First-principles data

crystal  system  method  shortest bond length Ru-Ru [Å]  longest bond length Ru-Ru [Å]  bond length Ru-O (to the adsorbate) [Å]
Ru(0001), with a quarter layer of O in hcp hollows (2×2)  surface Ru atom (bonded to 9 Ru, and to O of the adsorbate; 1.2 Å below the adsorbate-free surface's top heavy atom) beside intact adsorbed MeCHO, coverage 0.99 per nm²  r2SCAN+rVV10  2.58  2.72  2.13